compound & system & theory & remark & result \\
\hline
pristine (111) facet of Rh & ordered monolayer of the phosphonic acid C11H25O3P (R-PO(OH)2 → RPO3H* + ½ H2, R = undecyl) & optB88-vdW on rev-vdW-DF2 geometries & not checked against measurements; a small difference, which magnifies errors & reaction energy per added molecule (on going from 3.22 to 4.02 per nm², negative if favourable) -3.1 eV; reaction energy per added molecule (on going from 4.02 to 4.60 per nm², negative if favourable) -2.9 eV \\
pristine (110) surface of rutile TiO2 & ordered monolayer of the thiol C11H25NS (R-SH → RS* + H*, R = 11-aminoundecyl, H* on a surface anion) & r2SCAN+rVV10 on rev-vdW-DF2 geometries & not checked against measurements; sensitive to the slab's thickness; a small difference, which magnifies errors; at one density or more, not every molecule is bonded to the surface; at one density or more, protons moved, so the layer isn't quite the equation's product & reaction energy per added molecule (on going from 3.49 to 5.23 per nm², negative if favourable) -1.2 eV \\
α-Al2O3 (surface orientation (0001), no adsorbates) & ordered monolayer of the phosphonic acid C7H9O3P (R-PO(OH)2 → RPO3H* + H*, R = benzyl, H* on a surface anion) & optB88-vdW on rev-vdW-DF2 geometries & not checked against measurements; a small difference, which magnifies errors; at one density or more, protons moved, so the layer isn't quite the equation's product; at one density or more, includes a rearrangement of the surface & reaction energy per added molecule (on going from 2.56 to 3.41 per nm², negative if favourable) -2.4 eV \\
pristine (110) surface of rutile SnO2 & ordered monolayer of C6H6O (R-OH → RO* + H*, R = phenyl, H* on a surface anion) & rev-vdW-DF2 & not checked against measurements; sensitive to the slab's thickness; a small difference, which magnifies errors & reaction energy per added molecule (on going from 2.33 to 3.11 per nm², negative if favourable) -1.3 eV; reaction energy per added molecule (on going from 3.11 to 4.66 per nm², negative if favourable) -1.1 eV \\